First-principles data

| crystal | symmetry | method | electronic permittivity | refractive index at 589 nm | birefringence at long wavelengths | birefringence at 589 nm | onset of direct absorption at 1 per μm [eV] | calculated onset above band gap [eV] |
|---|---|---|---|---|---|---|---|---|
| Cs<sub>2</sub>Pb<sub>3</sub> | #15 | r²SCAN shifted to the HSE06 gap with spin–orbit coupling | 54.8 | 3.10 | 8.614 | 0.839 | 0.25 | 0.08 |